Simulation summary

amorphous Al2O3 with 7.2 OH per nm², reaction O-H* + AlMe3 → O-AlMe2* + CH4 (AlMe3 = trimethylaluminium) at a full inhibitor layer of aniline (bound by aniline + OH* → C6H6N* + H2O; 4.5 per nm²), less one molecule per cell,, 1.11 nm² cell
functional: rev-vdW-DF2//r²SCAN+rVV10
remark: not checked against measurements; one patch of a glass that a learned potential made; the slab has a lower form
transition-state energy referenced to the reactants at infinite separation: 0.10 eV
energy barrier with respect to the adsorbed state: 0.95 eV
E_TS(inhibited) − E_TS(uninhibited), each at its best site: 1.42 eV
final-state energy with products adsorbed, relative to reactants at infinite separation: -1.67 eV
overall reaction energy, separated reactants to separated products: -1.89 eV

NH2/NH-terminated amorphous Si3N4 (4.3 NH2/nm², 4.3 NH/nm²), reaction [C2H3O2]* + Mo(PhEt)2 → [C2H3O2]Mo(PhEt)* + PhEt (Mo(PhEt)2 = bis(ethylbenzene)molybdenum) at a full inhibitor layer of acetic acid (bound by AcOH + NH2* → C2H3O2* + NH3; 4.3 per nm²), 1.16 nm² cell
functional: r²SCAN+rVV10
remark: not checked against measurements; from a constrained structure, not a true saddle; its edge-sharing tetrahedra may be unusually reactive; one patch of a glass that a learned potential made; the slab has a lower form; the top may be a constrained point on the way into the layer
transition-state energy referenced to the reactants at infinite separation: 1.51 eV

a-HfO2 with an OH site density of 6.7 sites/nm², reaction O-H* + HfCp(NMe2)3 → O-Hf(C5H5)(NMe2)2* + HNMe2 (HfCp(NMe2)3 = (cyclopentadienyl)tris(dimethylamido)hafnium) at a full inhibitor layer of isopropanol (bound by iPrOH + OH* → C3H7O* + H2O; 5.0 per nm²), 1.19 nm² cell
functional: HSE06-D3(BJ)//r²SCAN+rVV10
remark: not checked against measurements; a surface atom is drawn up, over an unknown barrier; from a constrained structure, not a true saddle; one patch of a glass that a learned potential made
transition-state energy referenced to the reactants at infinite separation: 5.83 eV
energy barrier with respect to the adsorbed state: 6.63 eV
E_TS(inhibited) − E_TS(uninhibited), each at its best site: 7.57 eV

clean TiN (100) facet, reaction Ru(EtCp)(dmpd) → Ru(EtCp)* + dmpd* (Ru(EtCp)(dmpd) = (2,4-dimethylpentadienyl)(ethylcyclopentadienyl)ruthenium) at a full inhibitor layer of aniline (bound by aniline → C6H6N* + ½ H2; 4.5 per nm²), less one molecule per cell,, 1.78 nm² cell
functional: rev-vdW-DF2//r²SCAN+rVV10
remark: not checked against measurements; a structure isn't fully relaxed; from a constrained structure, not a true saddle; the inhibitors move aside, over an unknown barrier
transition-state energy referenced to the reactants at infinite separation: 3.76 eV
E_TS(inhibited) − E_TS(uninhibited), each at its best site: 3.38 eV

a-SiO2 with an OH site density of 4.1 sites/nm², reaction [C4H9O3P]H* + Mo(NtBu)2(NMe2)2 → [C4H9O3P]Mo(NtBu)2(NMe2)* + HNMe2 (Mo(NtBu)2(NMe2)2 = bis(tert-butylimido)bis(dimethylamido)molybdenum) at a full inhibitor layer of butylphosphonic acid (bound by BuPO3H2 + OH* → PC4H10O3* + H2O; 3.4 per nm²), less one molecule per cell,, 1.45 nm² cell
functional: rev-vdW-DF2//r²SCAN+rVV10
remark: not checked against measurements; a lower path may exist; one patch of a glass that a learned potential made; the slab has a lower form; the top may be a constrained point on the way into the layer
transition-state energy referenced to the reactants at infinite separation: -0.52 eV

bare W(110) slab, reaction Mo(CO)6 → Mo(CO)5* + CO* at a full inhibitor layer of octylphosphonic acid (bound by OctPO3H2 → PC8H18O3* + ½ H2; 5.4 per nm²), 1.48 nm² cell
functional: rev-vdW-DF2//r²SCAN+rVV10
remark: not checked against measurements; from a constrained structure, not a true saddle; the inhibitors move aside, over an unknown barrier
transition-state energy referenced to the reactants at infinite separation: 8.82 eV
energy barrier with respect to the adsorbed state: 9.30 eV
E_TS(inhibited) − E_TS(uninhibited), each at its best site: 13.67 eV

bare Ru(0001) slab, reaction [C6H4N3]H* + Hf(NMe2)4 → [C6H4N3]Hf(NMe2)3* + HNMe2 (Hf(NMe2)4 = tetrakis(dimethylamido)hafnium) at a full inhibitor layer of benzotriazole (bound by benzotriazole → C6H5N3*; 1.9 per nm²), 1.57 nm² cell
functional: optB88-vdW//r²SCAN+rVV10
remark: not checked against measurements; a higher saddle may lie on the way
transition-state energy referenced to the reactants at infinite separation: -0.82 eV
energy barrier with respect to the adsorbed state: 0.47 eV

hydrogenated amorphous silicon carbide (a-SiC:H, 42 at.% H, Si40C44H60 cell), reaction Si-H + HF → Si-F + H2 of one molecule with one Si-H bond, lowest found in a search over such bonds
functional: PBE0-D3(BJ) on r²SCAN+rVV10 geometries
remark: barely checked against measurements; the glass is a bond-switching model; probably about 0.2 eV too low, to judge by coupled cluster on molecules
energy of the activated complex relative to the free gas and the bare glass: 0.95 eV